Relaxed structures from a DFT study of O on Sb's site at the Ga core of the 90° Shockley partial in GaSb (F-43m)

They can include metastable forms and reference structures, such as a clean host or a free molecule. Learned potentials proposed many of the starting structures, and made any amorphous part.

The defect in the dipole's cell (Ga288OSb287, charge -1), relaxed in r2SCAN:
576
Lattice="21.2393 -21.3152 0.0118 23.7565 21.3152 -0.032 0 0 17.3492" pbc="T T T"
Sb 22.152 -18.202 0.011
Ga 24.633 -17.309 0.013
Sb 24.513 -14.652 0.005
Ga 19.5 -13.742 0.007
Ga 26.985 -13.73 0.005
Sb 11.885 -11.11 0.013
Sb 26.937 -11.085 -0.002
Ga 21.962 -10.197 0
Sb 29.434 -7.571 -0.006
Sb 21.981 -7.536 0.001
Ga 24.491 -6.653 -0.001
Ga 31.925 -6.707 0.017
Sb 31.968 -4.055 0.016
Sb 24.593 -3.991 0.001
Ga 4.169 -3.1 0.014
Ga 19.562 -3.077 0.017
Ga 27.106 -3.102 -0.004
Ga 1.264 0.455 0.033
Sb 15.571 2.9 0.012
Sb 22.821 3.097 0.013
Sb 38.365 3.066 0.003
Ga 25.353 4.001 0.006
Ga 40.865 4.021 -0.013
Sb 33.1 6.596 0.021
Sb 18.074 6.715 -0.002
Sb 25.494 6.662 0.002
Ga 28.017 7.542 0.003
Ga 35.633 7.514 -0.012
Ga 20.556 7.577 -0.004
Sb 20.585 10.224 0.002
Sb 28.066 10.208 -0.003
Ga 15.619 11.058 0.023
Ga 23.069 11.119 -0.008
Ga 30.584 11.094 0.007
Sb 23.035 13.774 -0.011
Sb 30.563 13.766 -0.013
Ga 18.062 14.584 -0.016
Ga 25.528 14.664 -0.014
Sb 25.427 17.321 -0.022
Ga 20.413 18.19 -0.018
Sb 3.812 -0.443 0.1
Ga 8.764 0.434 0.092
Ga 22.344 0.457 0.068
Ga 33.073 3.904 0.068
Sb 15.59 13.695 0.066
Ga 34.467 -3.258 0.187
Sb 19.757 -0.409 0.156
Sb 34.988 -0.679 0.692
Ga 15.284 -0.33 1.243
Ga 12.917 0.611 1.453
Ga 15.606 -2.801 1.893
Sb 37.629 -0.649 1.917
Sb 13.143 -3.968 1.957
Sb 11.996 3.114 2.022
Ga 14.406 4.129 2.009
Sb 30.647 -11.112 2.143
Ga 13.132 -6.623 2.08
Sb 31.094 -0.501 2.122
Ga 26.243 0.459 2.097
Ga 42.535 0.477 2.138
Ga 7.087 4.032 2.133
Sb 14.389 6.743 2.147
Ga 9.453 7.572 2.094
Sb 21.666 17.299 2.148
Ga 24.138 18.201 2.145
Sb 18.411 -18.188 2.176
Ga 20.904 -17.288 2.179
Sb 20.771 -14.636 2.171
Sb 28.225 -14.64 2.154
Ga 15.67 -13.794 2.174
Ga 23.266 -13.752 2.169
Sb 15.659 -11.108 2.162
Sb 23.213 -11.096 2.164
Ga 33.144 -10.294 2.159
Ga 10.61 -10.195 2.185
Ga 18.181 -10.198 2.172
Ga 25.705 -10.205 2.167
Sb 33.123 -7.666 2.165
Sb 25.718 -7.552 2.165
Sb 10.606 -7.511 2.169
Sb 18.207 -7.525 2.167
Ga 28.214 -6.679 2.16
Ga 20.732 -6.64 2.168
Sb 5.481 -3.965 2.19
Sb 20.83 -3.976 2.17
Sb 28.298 -4.021 2.162
Ga 38.009 -3.263 2.168
Ga 30.793 -3.161 2.187
Ga 23.362 -3.095 2.165
Ga 7.996 -3.027 2.214
Sb 23.683 -0.443 2.157
Ga 5.145 0.457 2.245
Sb 4.64 3.099 2.17
Sb 26.624 3.102 2.156
Sb 19.099 3.197 2.158
Ga 36.945 3.859 2.165
Ga 21.621 4.015 2.174
Ga 29.198 3.958 2.162
Sb 29.291 6.632 2.163
Sb 36.894 6.567 2.152
Sb 21.761 6.672 2.17
Ga 31.835 7.489 2.203
Ga 16.866 7.586 2.169
Ga 24.26 7.568 2.168
Sb 16.867 10.215 2.189
Sb 24.311 10.229 2.166
Sb 31.859 10.179 2.174
Ga 19.343 11.103 2.17
Ga 26.816 11.12 2.163
Sb 19.301 13.748 2.169
Sb 26.8 13.784 2.158
Ga 21.776 14.647 2.159
Ga 29.31 14.685 2.162
Sb 23.801 20.86 2.156
Ga 35.594 -6.809 2.277
Sb 34.292 3.008 2.291
Sb 35.564 -4.178 2.376
Sb 7.751 -0.361 2.4
Ga 18.468 0.605 2.35
O 16.599 0.299 2.612
Ga 33.543 0.444 2.607
Sb 12.898 -0.446 3.937
Sb 16.93 -3.783 4.158
Ga 12.124 -3.024 4.208
Sb 41.245 -0.457 4.244
Ga 29.857 0.443 4.243
Ga 15.475 0.548 4.217
Ga 38.667 0.455 4.201
Ga 10.752 4.076 4.202
Sb 10.694 6.711 4.246
Sb 22.158 -18.2 4.345
Ga 24.638 -17.306 4.347
Sb 24.507 -14.656 4.337
Sb 16.986 -14.65 4.336
Ga 19.498 -13.755 4.337
Ga 26.988 -13.775 4.331
Sb 11.89 -11.11 4.347
Sb 19.456 -11.093 4.33
Sb 26.924 -11.127 4.33
Ga 29.407 -10.262 4.316
Ga 14.404 -10.155 4.32
Ga 21.965 -10.206 4.331
Sb 29.389 -7.628 4.328
Sb 14.411 -7.463 4.285
Sb 21.985 -7.546 4.327
Ga 31.889 -6.855 4.333
Ga 24.49 -6.657 4.33
Ga 16.925 -6.488 4.271
Sb 31.882 -4.237 4.331
Sb 24.595 -4 4.324
Sb 9.438 -3.793 4.348
Ga 4.139 -3.113 4.345
Ga 19.533 -3.055 4.304
Ga 27.101 -3.111 4.325
Sb 3.802 -0.453 4.345
Sb 27.364 -0.456 4.301
Ga 1.287 0.462 4.323
Ga 22.443 0.472 4.323
Sb 22.849 3.115 4.332
Sb 38.334 3.099 4.318
Sb 8.284 3.188 4.323
Sb 15.482 3.206 4.254
Ga 25.381 4.006 4.324
Ga 40.862 4.007 4.304
Sb 25.514 6.672 4.328
Ga 35.637 7.506 4.332
Ga 13.165 7.578 4.319
Ga 20.546 7.564 4.341
Ga 28.038 7.56 4.327
Sb 13.138 10.207 4.337
Sb 20.576 10.211 4.337
Sb 28.093 10.234 4.327
Ga 23.061 11.109 4.336
Ga 30.616 11.141 4.334
Sb 23.026 13.764 4.329
Sb 30.63 13.831 4.325
Ga 18.062 14.605 4.348
Ga 25.517 14.651 4.324
Sb 25.406 17.307 4.315
Ga 20.421 18.207 4.313
Ga 9.399 -6.504 4.351
Sb 39.225 -4.062 4.362
Sb 19.858 -0.402 4.39
Sb 30.432 3.058 4.358
Ga 17.96 4.067 4.353
Sb 33.097 6.59 4.404
Sb 18.055 6.705 4.356
Ga 15.63 11.042 4.368
Sb 15.61 13.669 4.409
Ga 34.289 -3.284 4.541
Ga 33.058 3.895 4.466
Ga 8.931 0.616 4.667
Sb 33.795 -0.692 5.066
Ga 11.234 0.597 5.713
Sb 31.141 -0.673 6.264
Sb 18.202 -7.473 6.435
Sb 37.673 -0.499 6.433
Ga 42.516 0.46 6.418
Sb 11.864 3.124 6.376
Ga 9.461 7.558 6.433
Sb 18.384 -18.201 6.509
Ga 20.885 -17.306 6.512
Sb 20.761 -14.649 6.508
Sb 28.221 -14.628 6.513
Ga 23.258 -13.765 6.508
Ga 15.72 -13.739 6.504
Sb 15.685 -11.069 6.483
Sb 23.202 -11.108 6.503
Sb 30.65 -11.116 6.483
Ga 33.136 -10.264 6.518
Ga 10.632 -10.171 6.516
Ga 25.694 -10.223 6.496
Ga 18.194 -10.149 6.474
Sb 25.701 -7.572 6.5
Sb 33.118 -7.634 6.53
Sb 10.647 -7.477 6.515
Ga 28.195 -6.714 6.497
Ga 13.186 -6.561 6.487
Ga 20.737 -6.629 6.482
Sb 28.248 -4.07 6.5
Sb 5.45 -4 6.504
Sb 20.833 -3.969 6.456
Sb 13.246 -3.877 6.476
Ga 30.739 -3.275 6.479
Ga 37.966 -3.164 6.51
Ga 7.95 -3.054 6.494
Ga 23.368 -3.089 6.481
Ga 15.842 -2.983 6.47
Sb 23.686 -0.437 6.486
Ga 4.922 0.453 6.544
Ga 26.211 0.477 6.478
Sb 4.638 3.114 6.503
Sb 19.139 3.11 6.514
Sb 26.607 3.119 6.502
Ga 7.096 4.049 6.506
Ga 14.336 4.001 6.475
Ga 21.642 4.001 6.509
Ga 29.161 4.001 6.495
Ga 37.053 3.991 6.525
Sb 14.355 6.654 6.485
Sb 21.768 6.662 6.508
Sb 29.282 6.666 6.505
Sb 36.964 6.658 6.498
Ga 31.821 7.542 6.539
Ga 16.829 7.552 6.527
Ga 24.269 7.554 6.501
Sb 16.851 10.19 6.541
Sb 24.311 10.215 6.501
Sb 31.867 10.222 6.512
Ga 19.336 11.073 6.508
Ga 26.815 11.101 6.497
Sb 19.309 13.718 6.502
Sb 26.788 13.763 6.491
Ga 21.774 14.653 6.496
Ga 29.294 14.655 6.487
Sb 21.67 17.311 6.487
Ga 24.145 18.212 6.484
Sb 23.829 20.875 6.459
Ga 35.6 -6.797 6.582
Sb 35.568 -4.167 6.648
Sb 7.412 -0.428 6.588
Ga 18.719 0.461 6.633
Sb 34.529 3.065 6.635
Sb 16.141 -0.32 6.677
Ga 35.241 0.492 6.941
Sb 11.114 -0.426 8.229
Ga 11.737 -3.023 8.544
Ga 30.108 0.449 8.541
Sb 14.459 -7.523 8.63
Ga 16.991 -6.628 8.643
Sb 17.104 -3.964 8.611
Sb 27.516 -0.455 8.587
Sb 41.404 -0.46 8.626
Ga 38.915 0.439 8.553
Sb 30.468 3.089 8.636
Ga 10.723 4.071 8.562
Sb 10.673 6.701 8.607
Sb 22.152 -18.204 8.681
Ga 24.632 -17.308 8.68
Sb 24.513 -14.65 8.677
Sb 16.991 -14.635 8.678
Ga 19.499 -13.733 8.67
Ga 26.985 -13.729 8.671
Sb 11.892 -11.099 8.689
Sb 19.448 -11.067 8.65
Sb 26.936 -11.083 8.669
Ga 14.419 -10.197 8.661
Ga 21.961 -10.193 8.666
Ga 29.428 -10.215 8.65
Sb 29.431 -7.567 8.668
Sb 21.976 -7.531 8.658
Ga 31.924 -6.709 8.692
Ga 9.317 -6.625 8.684
Ga 24.487 -6.649 8.664
Sb 31.964 -4.055 8.692
Sb 39.214 -4.092 8.655
Sb 9.232 -3.962 8.682
Sb 24.589 -3.986 8.657
Ga 4.169 -3.1 8.686
Ga 19.656 -3.101 8.664
Ga 27.103 -3.099 8.661
Sb 20.032 -0.456 8.717
Ga 1.271 0.453 8.701
Ga 22.532 0.464 8.675
Sb 8.302 3.098 8.661
Sb 22.861 3.112 8.681
Sb 38.366 3.067 8.678
Sb 15.55 3.247 8.688
Ga 33.073 3.908 8.742
Ga 25.382 4.013 8.676
Ga 40.867 4.021 8.661
Ga 18.024 4.07 8.687
Sb 33.103 6.602 8.695
Sb 18.081 6.703 8.689
Sb 25.507 6.671 8.677
Ga 13.156 7.545 8.655
Ga 28.028 7.549 8.678
Ga 35.636 7.522 8.664
Ga 20.563 7.577 8.679
Sb 13.14 10.176 8.661
Sb 20.585 10.223 8.68
Sb 28.072 10.213 8.673
Ga 15.616 11.058 8.709
Ga 23.071 11.117 8.669
Ga 30.589 11.098 8.684
Sb 15.588 13.694 8.746
Sb 23.035 13.773 8.665
Sb 30.567 13.767 8.666
Ga 18.061 14.583 8.662
Ga 25.527 14.663 8.661
Sb 25.427 17.321 8.652
Ga 20.413 18.19 8.657
Sb 3.819 -0.442 8.761
Ga 8.641 0.42 8.754
Ga 34.463 -3.257 8.862
Ga 14.988 0.689 8.998
Sb 34.981 -0.677 9.368
Ga 12.709 0.65 10.029
Sb 37.625 -0.647 10.592
Sb 13.244 -3.868 10.669
Sb 11.907 3.139 10.704
Sb 18.415 -18.188 10.849
Ga 20.907 -17.285 10.849
Sb 20.772 -14.631 10.837
Sb 28.215 -14.63 10.827
Ga 15.672 -13.798 10.848
Ga 23.267 -13.747 10.842
Sb 15.664 -11.112 10.837
Sb 23.209 -11.089 10.836
Sb 30.641 -11.105 10.817
Ga 33.142 -10.298 10.84
Ga 18.189 -10.207 10.832
Ga 25.702 -10.2 10.839
Sb 33.121 -7.668 10.842
Sb 10.647 -7.47 10.846
Sb 18.219 -7.537 10.827
Sb 25.71 -7.544 10.838
Ga 20.745 -6.654 10.842
Ga 28.207 -6.674 10.834
Ga 13.188 -6.555 10.759
Sb 20.865 -3.991 10.848
Sb 28.285 -4.014 10.837
Ga 38.006 -3.262 10.843
Ga 23.389 -3.093 10.838
Ga 15.873 -3.043 10.774
Sb 31.073 -0.496 10.802
Sb 23.729 -0.443 10.842
Ga 26.272 0.46 10.778
Ga 42.544 0.477 10.812
Sb 4.626 3.099 10.843
Sb 26.636 3.106 10.834
Ga 36.943 3.858 10.84
Ga 7.067 4.044 10.802
Ga 29.206 3.965 10.839
Ga 14.318 4.127 10.837
Sb 29.301 6.641 10.838
Sb 36.895 6.566 10.826
Sb 21.771 6.662 10.848
Ga 9.442 7.582 10.771
Ga 24.267 7.565 10.845
Sb 24.312 10.226 10.841
Sb 31.877 10.198 10.85
Ga 19.338 11.095 10.849
Ga 26.817 11.118 10.839
Sb 19.299 13.742 10.845
Sb 26.798 13.782 10.833
Ga 21.774 14.644 10.835
Ga 29.307 14.683 10.837
Sb 21.665 17.297 10.822
Ga 24.136 18.201 10.818
Sb 23.814 20.862 10.832
Ga 10.633 -10.165 10.862
Sb 5.473 -3.967 10.864
Ga 30.783 -3.157 10.86
Ga 7.986 -3.028 10.896
Sb 16.42 -0.428 10.936
Ga 5.123 0.455 10.925
Ga 18.907 0.452 10.903
Sb 19.159 3.109 10.861
Ga 21.651 4.005 10.854
Sb 14.372 6.743 10.853
Ga 31.846 7.504 10.879
Ga 16.861 7.563 10.862
Sb 16.864 10.198 10.867
Ga 35.59 -6.805 10.953
Sb 34.287 3.007 10.966
Sb 35.56 -4.175 11.051
Sb 7.714 -0.363 11.094
Ga 33.528 0.445 11.281
Sb 12.727 -0.4 12.557
Ga 12.104 -2.988 12.901
Sb 41.249 -0.456 12.916
Ga 29.842 0.444 12.934
Ga 38.67 0.455 12.873
Ga 10.709 4.103 12.901
Sb 10.681 6.731 12.926
Sb 22.157 -18.197 13.021
Ga 24.638 -17.305 13.026
Sb 16.989 -14.653 13.01
Sb 24.504 -14.654 13.014
Ga 19.502 -13.758 13.007
Ga 26.985 -13.77 13.01
Sb 11.891 -11.113 13.022
Sb 19.459 -11.098 13
Sb 26.919 -11.123 13.005
Ga 29.403 -10.261 12.995
Ga 14.405 -10.164 12.994
Ga 21.965 -10.203 13.01
Sb 29.384 -7.626 13.002
Sb 14.421 -7.474 12.966
Sb 21.984 -7.541 13.016
Ga 31.883 -6.851 13.006
Ga 24.488 -6.65 13.011
Ga 16.969 -6.619 12.994
Ga 9.4 -6.504 13.024
Sb 31.876 -4.233 13.003
Sb 39.225 -4.062 13.035
Sb 17.058 -3.956 12.981
Sb 24.589 -3.991 13.017
Sb 9.431 -3.796 13.023
Ga 4.129 -3.113 13.018
Ga 19.617 -3.08 13.011
Ga 27.096 -3.107 13.009
Sb 3.808 -0.45 13.041
Sb 27.343 -0.45 13.008
Ga 1.292 0.465 13.008
Ga 22.522 0.456 13.045
Sb 15.458 3.079 12.987
Sb 22.864 3.107 13.022
Sb 30.428 3.058 13.039
Sb 38.336 3.098 12.991
Sb 8.246 3.212 13.004
Ga 17.937 3.976 13.032
Ga 25.388 4.005 13.006
Ga 40.865 4.005 12.978
Sb 18.045 6.637 13.026
Sb 25.519 6.671 13.006
Ga 20.529 7.536 13.015
Ga 35.636 7.503 13.006
Ga 13.161 7.574 13.032
Ga 28.041 7.561 13.002
Sb 13.136 10.205 13.021
Sb 20.569 10.19 13.011
Sb 28.095 10.234 13.001
Ga 15.627 11.043 13.04
Ga 23.053 11.098 13.01
Ga 30.618 11.142 13.008
Sb 23.021 13.755 13.004
Sb 30.631 13.831 12.997
Ga 18.061 14.606 13.022
Ga 25.512 14.647 12.998
Sb 25.399 17.303 12.988
Ga 20.421 18.207 12.987
Sb 19.981 -0.434 13.126
Ga 33.054 3.894 13.142
Sb 33.096 6.589 13.08
Sb 15.609 13.67 13.08
Ga 34.284 -3.283 13.215
Ga 15.203 0.396 13.16
Ga 8.853 0.646 13.373
Sb 33.791 -0.691 13.74
Ga 11.145 0.655 14.374
Sb 31.14 -0.673 14.943
Sb 11.881 3.146 15.035
Sb 13.254 -3.867 15.145
Sb 37.673 -0.499 15.105
Ga 42.515 0.461 15.094
Ga 9.462 7.555 15.126
Sb 23.827 20.875 15.137
Sb 18.384 -18.2 15.185
Ga 20.885 -17.303 15.189
Sb 20.759 -14.646 15.185
Sb 28.218 -14.62 15.195
Ga 23.258 -13.765 15.186
Ga 15.719 -13.746 15.177
Sb 15.686 -11.08 15.158
Sb 23.201 -11.108 15.182
Sb 30.649 -11.118 15.162
Ga 33.131 -10.254 15.193
Ga 10.63 -10.174 15.191
Ga 18.207 -10.194 15.166
Ga 25.693 -10.223 15.175
Sb 25.7 -7.571 15.179
Sb 33.115 -7.626 15.201
Sb 10.647 -7.48 15.185
Sb 18.226 -7.536 15.158
Ga 28.194 -6.715 15.175
Ga 13.181 -6.551 15.154
Ga 20.741 -6.631 15.183
Sb 28.247 -4.07 15.18
Sb 5.438 -4.001 15.174
Sb 20.836 -3.967 15.2
Ga 30.738 -3.276 15.155
Ga 37.967 -3.163 15.183
Ga 7.933 -3.057 15.162
Ga 23.366 -3.087 15.187
Ga 15.868 -2.988 15.164
Ga 4.933 0.453 15.25
Ga 26.183 0.475 15.203
Sb 4.636 3.113 15.187
Sb 19.112 3.093 15.216
Sb 26.599 3.115 15.19
Ga 14.402 3.936 15.239
Ga 21.614 3.986 15.183
Ga 29.155 3.998 15.177
Ga 37.052 3.988 15.198
Ga 7.088 4.059 15.201
Sb 14.361 6.606 15.174
Sb 21.762 6.649 15.181
Sb 29.279 6.663 15.182
Sb 36.963 6.653 15.172
Ga 16.821 7.542 15.185
Ga 24.261 7.548 15.174
Ga 31.818 7.539 15.215
Sb 16.85 10.182 15.203
Sb 24.307 10.209 15.174
Sb 31.865 10.22 15.186
Ga 19.333 11.068 15.178
Ga 26.811 11.098 15.17
Sb 19.308 13.714 15.174
Sb 26.785 13.761 15.164
Ga 21.773 14.651 15.17
Ga 29.291 14.654 15.158
Sb 21.669 17.31 15.161
Ga 24.144 18.212 15.159
Ga 35.6 -6.795 15.253
Sb 35.569 -4.165 15.32
Sb 7.426 -0.433 15.323
Sb 23.647 -0.434 15.258
Ga 18.628 0.439 15.27
Sb 34.528 3.063 15.309
Sb 16.069 -0.358 15.576
Ga 35.241 0.491 15.613
Sb 11.286 -0.38 16.911
Ga 11.716 -3.023 17.203
Ga 30.114 0.446 17.223
Ga 38.914 0.439 17.226
Ga 10.756 4.045 17.245
Sb 19.452 -11.08 17.349
Ga 14.41 -10.205 17.329
Ga 29.43 -10.218 17.329
Sb 14.44 -7.537 17.3
Ga 16.976 -6.653 17.331
Ga 9.314 -6.625 17.35
Sb 39.215 -4.091 17.328
Sb 9.216 -3.959 17.337
Sb 17.042 -4.007 17.322
Sb 27.523 -0.459 17.278
Sb 41.401 -0.46 17.299
Sb 8.325 3.099 17.338
Sb 30.468 3.086 17.314
Ga 17.878 4.093 17.331
Sb 10.691 6.684 17.29
Ga 13.165 7.556 17.314
Sb 13.14 10.183 17.328
Sb 16.99 -14.636 17.354
